Computed values

According to transition-state theory on optB88-vdW//r2SCAN+rVV10, tricarbonyl(trimethylenemethane)ruthenium adsorbed on a full inhibitor layer of butylphosphonic acid (bound by BuPO3H2 + OH* → PC4H10O3* + H2O; 3.4 per nm²) on OH-terminated amorphous SiO2 (4.1 OH nm⁻²) (supercell area of 1.45 nm²) (remark: not checked against measurements; one patch of a glass that a learned potential made; the slab has a lower form; with estimated vibrations) has an Arrhenius activation energy of molecular desorption at 250 °C of 0.75 eV, a base-10 logarithm of the rate constant for desorption of the intact molecule in s⁻¹ at 150 °C of 8.6, a base-10 logarithm of the rate constant for desorption of the intact molecule in s⁻¹ at 250 °C of 10.3 and a base-10 logarithm of the rate constant for desorption of the intact molecule in s⁻¹ at 350 °C of 11.5.